Computed values

* 3C-SiC, C-site O (O_{C}), +1 charge state with 1 unpaired e⁻: PBEsol distance from O to Si (the 3 nearest Si) 2.01 Å, stretching force constant between O and Si (the 3 nearest Si) -1.9 eV/Å², distance from O to Si (the 4th nearest Si) 2.02 Å, stretching force constant between O and Si (the 4th nearest Si) -1.9 eV/Å²
* HfCl₄ on bare h-La₂O₃(0001), molecular adsorption, coverage 0.83 nm⁻²: ωB97M-V//r²SCAN+rVV10 (remark: not checked against measurements) adsorption energy (negative if bound) -2.97 eV
* gaseous NbO(OH), name: hydroxooxoniobium: ωB97X-D3(BJ) shortest Nb-O distance (center to ligand) 1.691 Å, longest Nb-O distance (center to ligand) 1.913 Å, O-Nb-O angle 120 degrees
* oxygen vacancy near the a-Al₂O₃/a-InGaZn₄O₇ interface, site in the amorphous InGaZn₄O₇ film, 2.2 Å off interface 1, CN = 4 (Zn): HSE06 (remark: one site in one model; a lower structure may be missing; this method missed its lab check) effective correlation energy U (charge +1) -0.58 eV